| compound | space group | case | method | density of electronic states g(E) within roughly 0.4 eV on either side of the Fermi level [states/eV per atom] | spin polarization near the Fermi level [%] | maximum local spin moment [μ_B] |
|---|---|---|---|---|---|---|
| FeCrCN | P3m1, trigonal | 2:2 superlattice | BLYP | 0.726 | 0.24 | 2.162 |
| Co2GeSi | Pmn2_1, orthorhombic | - | DFT (PBEsol) | 0.618 | -16.12 | 0.282 |